freestanding Hf0.5Zr0.5O2 membrane with (110) faces and 6 cation layers, derived from the tetragonal P42/nmc polymorph, hkl referred to a 3.6×3.6×5.2 Å cell, Hf/Zr alternating planes, each face with 1 × (2 N for 3 O) per 26 Å² | one-shot HSE06 on r²SCAN+rVV10 orbitals and geometries (remark: not checked against measurements; it may have no barrier to the lower form; only metastable) | surface formation energy (mean of both faces, relative to the crystal and free NH3 and H2O at 0 K): 4.64 J m-2 | energy measured from bulk monoclinic (P21/c) and reservoirs of free NH3 and H2O at 0 K: 1392.9 meV per cation
nonpolar o-phase (Pbcn) HfO2 (100) film with 6 layers of metal ions and vacuum on both sides, indexed using lattice parameters 4.9, 5.7 and 5.2 Å, applied biaxial strain of -1.5%, nothing adsorbed | LDA on r²SCAN+rVV10 geometries (remark: not checked against measurements; it may have no barrier to the lower form; only metastable) | surface formation energy (mean of both faces, relative to the equally strained crystal): 2.26 J m-2 | ΔE vs. unstrained bulk m-phase (P21/c): 860.4 meV per cation | vacuum-level difference ΔE_vac between the two sides (absolute value): 0.00 eV